Calculated properties

KGaPH (P3m1, trigonal) was studied in MPB, on r²SCAN with the gap of HSE06, where its min. pitch of two adjacent waveguides operating at 1550 nm equals 1587 nm.